crystal  space group  system  theory  remark  result
removal of OH from gaseous Zr(OH)3 to leave Zr(OH)2  -  -  r2SCAN-D4//ωB97X-D3(BJ)  not checked against measurements; a ground state's spin is unsure  bond cleavage energy at 0 K 5.58 eV
Mg on Ga's site with added H near the interface of amorphous SiO2 on amorphous InGaZnO4 (model 2)  -  3.9 Å into the amorphous InGaZnO4 from interface 1  TASK  one site in one model; one charge is only metastable; the glass itself may hold the carrier; the same calculation in HSE06 missed its lab check  ε(+2/+1) − E_VBM, a-InGaZnO4 -0.02 eV; ε(+2/0) − E_VBM, a-InGaZnO4 -0.10 eV; ε(+1/0) − E_VBM, a-InGaZnO4 -0.19 eV
one H2 molecule on free-standing monolayer h-BN with a single N vacancy  -  the relaxed defect's two sides differ, and one is called the upper  HSE06-D3(BJ) on r2SCAN+rVV10 geometries  r2SCAN+rVV10 missed its lab check on the few such cases measured; one such state, which may not be the lowest  energy relative to the free gas (dissociated and chemisorbed) -1.65 eV
hexagonal AlN  P63mc, No. 186  N primary knock-on atom (PKA), B4 (wurtzite) structure, knock-on atom with 4 bonds to Al, 192-atom box at 0 K, knock-on direction [0.19 0.81 -1 0.17], 14° from aiming at a first neighbour, Al atom at forward distance 1.8 Å and lateral offset 0.4 Å, one simulation with 61.6 eV initial kinetic energy  r2SCAN molecular dynamics  -  PE at 26.04 fs, referenced to the perfect lattice 33.11 eV; PE at 38.42 fs, referenced to the perfect lattice 35.43 eV; PE at 58.45 fs, referenced to the perfect lattice 42.95 eV; PE at 88.06 fs, referenced to the perfect lattice 42.33 eV; PE at 130.55 fs, referenced to the perfect lattice 31.46 eV; PE at 195.73 fs, referenced to the perfect lattice 28.84 eV